DFT (r2SCAN) predicts that the (131) surface of Zr3SbN [Cmcm] has a WF of 3.62 eV.

r2SCAN+D4 gives the (10-17) surface of Sb4SeS2 [R-3m] a WF of 4.40 eV.

DFT (r2SCAN) gives the (11-26) surface of Ta6MnAl6 [R-3m] a WF of 4.25 eV.

DFT (r2SCAN) gives the (211) face of barium hexaboride (BaB₆) [Pm3̄m] a WF of 3.41 eV. Experimentally, BaB6 (Pm-3m) has a work function of 3.5 eV (thermionic emission).